Simulation summary

According to r²SCAN with HSE06 band edges + a hydrogenic model with r²SCAN's band mass, B substituting for Zn in inverse spinel zinc orthostannate (P4₁22) (on the 4a site with 6 O neighbours at a mean 2.13 Å) (remark: the host's gap may be too narrow; this method missed its lab check) has a transition level above valence band (+1/0) of 3.24 eV and a transition level below conduction band (+1/0) of 0.03 eV.
At the r²SCAN with HSE06 band edges level, Ni on Sn's site in rutile SnO2 (P42/mnm) (remark: less sure for a partly filled d or f shell; the host's gap may be too narrow; this method missed its lab check) shows a transition level above valence band (0/-1) of 2.01 eV and a transition level below conduction band (0/-1) of 0.84 eV.
At the DD-r²SCAN level, a complex of a silicon atom occupying a hafnium lattice site and a hydrogen interstitial defect (Si_Hf–H_i) in ferroelectric orthorhombic HfO2 (minimum-energy configuration at every charge state) (remark: not checked against measurements) shows a transition level above valence band (+1/-1) of 4.06 eV, a pressure coefficient of the transition level's height above the valence band (+1/-1) of 29 meV/GPa and a pressure coefficient of the transition level's depth below the conduction band (+1/-1) of -17 meV/GPa.
At the DD-PBE0 on r²SCAN geometries level, an excess Al atom in non-crystalline CaMgSi2O6 (average of the lowest-energy sites of the cells) (remark: not checked against measurements; a learned potential made the glass; charge or spin leaves the guest in some cells) shows a transition level above valence band (+1/0) of 6.32 eV.